Calculated properties

crystal; method; remark; thermochemical threshold energy at 0 K [eV]
the gas-phase dissociative electron attachment e⁻ + TeCl(NEtMe) → Te(NEtMe)⁻ + Cl; PBE0-D3(BJ)//ωB97X-D3(BJ); not checked against measurements; 1.18